[rev-vdW-DF2//r²SCAN+rVV10] initially clean Cu(110) after adsorption of 2.8 H atoms per nm², reaction H(g) → H(surface), simulation cell with a 0.72 nm² cross-section parallel to the surface (remark: r2SCAN+rVV10 missed its lab check): ΔE_r averaged over coverage from 0 to this value = -2.58 eV
[harmonic transition-state theory on r²SCAN+rVV10//rev-vdW-DF2] splitting of Ni(CO)3* into Ni(CO)2* + CO* on the mixed nickel/silicon-terminated NiSi(111) surface (remark: the same calculation in rev-vdW-DF2 missed its lab check on barriers): decadic logarithm of the forward rate coefficient in s⁻¹ at 200 °C = 12.5, decadic logarithm of the forward rate coefficient in s⁻¹ at 300 °C = 12.5, decadic logarithm of the forward rate coefficient in s⁻¹ at 400 °C = 12.5, log₁₀(k_−1/s⁻¹), reverse step, per site with θ = 1 for each reacting adsorbate, T = 300 °C = 9.4
[r²SCAN+rVV10] methylated amorphous SiO2 (a model of SiOCH), with 2.8 Si-CH3 and 1.4 OH per nm², carrying the product of O-H* + Ru(EtCp)(dmpd) → O-Ru(EtCp)* + Hdmpd, reaction Ru(EtCp)* + H2 → RuH(EtCp)* + H* (with that H on an atom that held the fragment), cell footprint 1.45 nm² (remark: not checked against measurements; one patch of a glass that a learned potential made; the precursor's own reaction is doubtful; the slab may have a lower form): transition-state energy relative to the adsorbed state = 0.97 eV, TS energy relative to separated reactants = 0.46 eV, reaction energy with the products still adsorbed, referenced to the separated reactants = 0.39 eV
[harmonic transition-state theory on r²SCAN+rVV10//rev-vdW-DF2] the reaction Al(CH3)I* → AlI* + CH3* on Mo(111) (remark: the same calculation in rev-vdW-DF2 missed its lab check on barriers): decadic logarithm of the forward rate coefficient in s⁻¹ at 200 °C = 8.7, decadic logarithm of the forward rate coefficient in s⁻¹ at 300 °C = 9.6, decadic logarithm of the forward rate coefficient in s⁻¹ at 400 °C = 10.1, log₁₀(k_−1/s⁻¹), reverse step, per site with θ = 1 for each reacting adsorbate, T = 300 °C = 8.4